Simulation summary

HSE06 on r2SCAN+rVV10 geometries predicts that the nonpolar orthorhombic Pbcn polymorph of HfO2 at an Er cation fraction of 6.25% and a compensating O-vacancy site fraction of 1.56% (in-plane lattice fixed to the polar phase's (001) plane at -2% biaxial strain, most stable orientation of this phase, one Hf30Er2O63 special quasirandom structure) (remark: not checked against measurements) has a relative energy with respect to the ferroelectric Pca2_1 film of -9.5 meV per formula unit.
r²SCAN gives baddeleyite-type (P21/c) ZrO2 with 3.12% of O sites left empty and no charge compensation of the vacancies (lattice-matched to the (111) plane of the polar phase at 0% biaxial strain, in its own lowest-energy orientation, Zr32O62 supercell) (remark: not checked against measurements; the monoclinic phase is strongly distorted) a relative energy with respect to the ferroelectric Pca2_1 film of 32.7 meV per formula unit.
HSE06 on r2SCAN+rVV10 geometries predicts that antipolar orthorhombic (Pbca) HfO2 with In on 6.25% of the cation sites and compensating vacancies on 1.56% of the O sites (clamped to the polar phase's (001) plane at 0% biaxial strain, in its own lowest orientation, one quasi-random Hf30In2O63 cell) (remark: not checked against measurements) has a relative energy with respect to the ferroelectric Pca2_1 film of -8.7 meV per formula unit.
r²SCAN predicts that cerium-doped HfO2, antipolar orthorhombic phase (Pbca), dopant concentration 12.5% of cation sites (in-plane lattice fixed to the polar phase's (001) plane at 0% biaxial strain, most stable orientation of this phase, one Hf28Ce4O64 special quasirandom structure) (remark: not checked against measurements) has a relative energy with respect to the ferroelectric Pca2_1 film of -3.9 meV per formula unit.
HSE06 on r2SCAN+rVV10 geometries gives HfO2 in the tetragonal P42/nmc structure with Y replacing 12.5% of the cations, charge-balanced by vacancies on 3.12% of the O sites (in-plane lattice fixed to the polar phase's (111) plane at 0% biaxial strain, most stable orientation of this phase, one Hf28Y4O62 special quasirandom structure) (remark: the same calculation in r2SCAN+rVV10 missed its lab check; the tetragonal cell is distorted, and is tetragonal only on average) a relative energy with respect to the ferroelectric Pca2_1 film of -4.6 meV per formula unit.
HSE06 on r2SCAN+rVV10 geometries predicts that polar orthorhombic (Pca21) HfO2 with Sc on 6.25% of the cation sites and compensating vacancies on 1.56% of the O sites (clamped to the polar phase's (111) plane at +3% biaxial strain, in its own lowest orientation, one quasi-random Hf30Sc2O63 cell) (remark: not checked against measurements) has a relative energy with respect to the ferroelectric Pca2_1 film of 0.0 meV per formula unit.
PBEsol predicts that polar Pca2₁ ZrO2 containing Be on 3.12% of cation sites together with compensating O-site vacancies on 1.56% of O sites (in-plane lattice fixed to the polar phase's (111) plane at 0% biaxial strain, most stable orientation of this phase, one Zr31BeO63 special quasirandom structure) (remark: not checked against measurements) has a relative energy with respect to the ferroelectric Pca2_1 film of -0.1 meV per formula unit.
PBEsol gives Hf0.5Zr0.5O2 with the monoclinic P21/c structure, N incorporated on 3.12% of anion sites, O-site vacancies (1.56%) providing charge compensation (in-plane lattice fixed to the polar phase's (001) plane at 0% biaxial strain, most stable orientation of this phase, one Hf16Zr16O61N2 special quasirandom structure) (remark: not checked against measurements) a relative energy with respect to the ferroelectric Pca2_1 film of -57.1 meV per formula unit.
HSE06 on r2SCAN+rVV10 geometries predicts that non-polar orthorhombic (Pbcn) HfO2 with Nd on 6.25% of the cation sites and compensating vacancies on 1.56% of the O sites (clamped to the polar phase's (001) plane at -2% biaxial strain, in its own lowest orientation, one quasi-random Hf30Nd2O63 cell) (remark: not checked against measurements) has a relative energy with respect to the ferroelectric Pca2_1 film of -16.2 meV per formula unit.
r2SCAN+rVV10 predicts that Ga-doped antipolar orthorhombic Pbca Hf0.5Zr0.5O2 with 12.5% Ga on the cation sites and 3.12% charge-compensating O vacancies on the O sites (in-plane lattice fixed to the polar phase's (111) plane at +2% biaxial strain, most stable orientation of this phase, one Hf14Zr14Ga4O62 special quasirandom structure) (remark: not checked against measurements; the polar phase is strongly distorted) has a relative energy with respect to the ferroelectric Pca2_1 film of 40.0 meV per formula unit.
r²SCAN gives monoclinic (P21/c) ZrO2 with In on 6.25% of the cation sites and compensating vacancies on 1.56% of the O sites (clamped to the polar phase's (001) plane at -2% biaxial strain, in its own lowest orientation, one quasi-random Zr30In2O63 cell) (remark: not checked against measurements) a relative energy with respect to the ferroelectric Pca2_1 film of -39.4 meV per formula unit.
LDA gives tetragonal (P42/nmc) Hf0.5Zr0.5O2 with uncompensated vacancies on 1.56% of the O sites (clamped to the polar phase's (111) plane at +2% biaxial strain, in its own lowest orientation, one quasi-random Hf16Zr16O63 cell) (remark: the same calculation in r2SCAN+rVV10 missed its lab check; the tetragonal cell is distorted, and is tetragonal only on average) a relative energy with respect to the ferroelectric Pca2_1 film of 28.6 meV per formula unit.
r2SCAN+rVV10 gives polar orthorhombic (Pca21) HfO2 with Al on 12.5% of the cation sites and compensating vacancies on 3.12% of the O sites (clamped to the polar phase's (001) plane at -2% biaxial strain, in its own lowest orientation, one quasi-random Hf28Al4O62 cell) (remark: not checked against measurements; a more distorted form of the stress-free polar phase is lower) a relative energy with respect to the ferroelectric Pca2_1 film of -10.8 meV per formula unit.
r2SCAN+rVV10 gives tetragonal (P42/nmc) Hf0.5Zr0.5O2 with Ba on 3.12% of the cation sites and compensating vacancies on 1.56% of the O sites (clamped to the polar phase's (001) plane at -3% biaxial strain, in its own lowest orientation, one quasi-random Zr16Hf15BaO63 cell) (remark: this method missed its lab check; the tetragonal cell is distorted, and is tetragonal only on average) a relative energy with respect to the ferroelectric Pca2_1 film of 20.5 meV per formula unit.
r²SCAN predicts that Hf0.5Zr0.5O2 in the tetragonal P42/nmc structure with Ca replacing 6.25% of the cations, charge-balanced by vacancies on 3.12% of the O sites (in-plane lattice fixed to the polar phase's (111) plane at +2% biaxial strain, most stable orientation of this phase, one Hf15Zr15Ca2O62 special quasirandom structure) (remark: the same calculation in r2SCAN+rVV10 missed its lab check; the tetragonal cell is distorted, and is tetragonal only on average) has a relative energy with respect to the ferroelectric Pca2_1 film of -23.6 meV per formula unit.
LDA gives O-deficient, Sr-doped monoclinic Hf0.5Zr0.5O2 (P21/c), 3.12% of cation sites holding Sr and 1.56% of O sites empty for charge neutrality (in-plane lattice fixed to the polar phase's (001) plane at -1% biaxial strain, most stable orientation of this phase, one Zr16Hf15SrO63 special quasirandom structure) (remark: not checked against measurements) a relative energy with respect to the ferroelectric Pca2_1 film of -20.1 meV per formula unit.
HSE06 on r2SCAN+rVV10 geometries predicts that Hf0.5Zr0.5O2 in the tetragonal P42/nmc structure with Be replacing 3.12% of the cations, charge-balanced by vacancies on 1.56% of the O sites (in-plane lattice fixed to the polar phase's (111) plane at +2% biaxial strain, most stable orientation of this phase, one Zr16Hf15BeO63 special quasirandom structure) (remark: the same calculation in r2SCAN+rVV10 missed its lab check; the tetragonal cell is distorted, and is tetragonal only on average) has a relative energy with respect to the ferroelectric Pca2_1 film of -0.6 meV per formula unit.
HSE06 on r2SCAN+rVV10 geometries gives O-deficient, Sr-doped monoclinic Hf0.5Zr0.5O2 (P21/c), 6.25% of cation sites holding Sr and 3.12% of O sites empty for charge neutrality (in-plane lattice fixed to the polar phase's (111) plane at 0% biaxial strain, most stable orientation of this phase, one Hf15Zr15Sr2O62 special quasirandom structure) (remark: not checked against measurements; the monoclinic phase is strongly distorted) a relative energy with respect to the ferroelectric Pca2_1 film of 29.4 meV per formula unit.